{"compound": "Ge3Si3N8", "space_group": "R3", "system": "S substituting for N (next to 2 Ge and 1 Si), 1 in 16", "method": "PBE", "remark": "doubtful", "energy of substitution [eV]": 3.60}
{"compound": "LiAg2", "space_group": "No. 164", "system": "Cd at the Li position, 1/9 substitution", "method": "PBE+D4", "remark": "doubtful: it includes the strain energy of another functional's geometry", "energy of substitution [eV]": -0.16}
{"compound": "cubic GaAs", "system": "Si at the Ga position, 1/16 substitution", "method": "RPBE", "remark": "doubtful: it includes the strain energy of another functional's geometry", "energy of substitution [eV]": 1.47}
{"compound": "PdTeSe", "space_group": "No. 156", "system": "S at the Se position, 1/9 substitution", "method": "r2SCAN", "energy of substitution [eV]": 0.18}
{"compound": "ordered CdSe0.25Te0.75", "space_group": "No. 25", "system": "Sb at the Se position, 1/4 substitution", "method": "MACE-MPA-0 (machine-learned potential)", "energy of substitution [eV]": 1.32}
{"compound": "HfVTe4", "space_group": "P2/m", "system": "Nb substituting for V, 1 in 4", "method": "vdW-DF-cx", "remark": "doubtful: it includes the strain energy of another functional's geometry", "energy of substitution [eV]": -0.34}
{"compound": "In6P3SbAs2", "space_group": "No. 157", "system": "O at the P position, 1/9 substitution", "method": "MACE-MPA-0 (machine-learned potential)", "energy of substitution [eV]": -1.09}
{"compound": "In5AlP4As2", "space_group": "P3m1", "system": "Te substituting for As (next to 4 In), 1 in 8", "method": "PBEsol", "remark": "doubtful", "energy of substitution [eV]": 0.56}
{"compound": "TaNb2N3", "space_group": "No. 38", "system": "Hf at the Ta position, 1/5 substitution", "method": "PET-OMAD-S (machine-learned potential)", "energy of substitution [eV]": -0.57}
{"compound": "MoGeSi", "space_group": "No. 107", "system": "Ga at the Si position, 1/9 substitution", "method": "r2SCAN", "energy of substitution [eV]": 0.38}
{"compound": "orthorhombic CaCl2", "space_group": "No. 58", "system": "Br at the Cl position, 1/16 substitution", "method": "r2SCAN", "energy of substitution [eV]": 0.47}
{"compound": "Ir2PtNiSi4", "space_group": "Pm", "system": "Zn substituting for Ir (next to 2 Ir, 2 Ni and 6 Si), 1 in 8", "method": "PBEsol", "energy of substitution [eV]": 2.05}
{"compound": "AgAlO2", "space_group": "P63/mmc", "system": "Cl substituting for O, 1 in 16", "method": "PBEsol", "remark": "doubtful", "energy of substitution [eV]": 4.21}
{"compound": "Pb3ZrTi2O9", "space_group": "No. 99", "system": "Ga at the Pb position (site 2 of 3), 1/6 substitution", "method": "PBE", "remark": "doubtful: it includes the strain energy of another functional's geometry", "energy of substitution [eV]": 1.00}
{"compound": "ordered CdSe0.5Te0.5", "space_group": "No. 160", "system": "As at the Te position, 1/7 substitution", "method": "rSCAN", "remark": "doubtful: it includes the strain energy of another functional's geometry", "energy of substitution [eV]": 1.48}
{"compound": "SrCu2O2", "space_group": "Fddd", "system": "Ba substituting for Sr, 1 in 6", "method": "PBE", "energy of substitution [eV]": 0.13}
{"compound": "Pt3CuAl4", "space_group": "R3", "system": "Au substituting for Cu, 1 in 4", "method": "PBEsol", "energy of substitution [eV]": -0.18}
{"compound": "fcc Ni", "system": "Zn substitutional, 1/27 substitution", "method": "WC", "remark": "doubtful: it includes the strain energy of another functional's geometry", "energy of substitution [eV]": -0.41}
{"compound": "SnGeSTe", "space_group": "No. 160", "system": "P at the Te position, 1/7 substitution", "method": "PET-OMat-S (machine-learned potential)", "energy of substitution [eV]": 0.53}
{"compound": "pyrite-type PdS2", "space_group": "No. 205", "system": "Te at the S position, 1/16 substitution", "method": "PBE", "energy of substitution [eV]": 0.27}
{"compound": "In2Ga2As3Sb", "space_group": "No. 160", "system": "Sn at the In position (next to 4 As), 1/8 substitution", "method": "PBEsol", "remark": "doubtful", "energy of substitution [eV]": 0.58}
{"compound": "Mg4AlSb", "space_group": "No. 166", "system": "Pb at the Mg position (10-fold site), 1/16 substitution", "method": "PET-OMat-S (machine-learned potential)", "energy of substitution [eV]": 0.32}
{"compound": "TaMoS2Se2", "space_group": "No. 187", "system": "As at the Se position, 1/8 substitution", "method": "PET-OMat-S (machine-learned potential)", "remark": "doubtful: it includes the strain energy of another functional's geometry", "energy of substitution [eV]": 1.25}
{"compound": "bct Sn", "space_group": "No. 139", "system": "In substitutional, 1/32 substitution", "method": "PET-OMat-S (machine-learned potential)", "energy of substitution [eV]": 0.02}